Simulation summary

YAuAgAl (space group F-43m)
functional: r2SCAN meta-GGA
formation energy from the elements: -0.57 eV per atom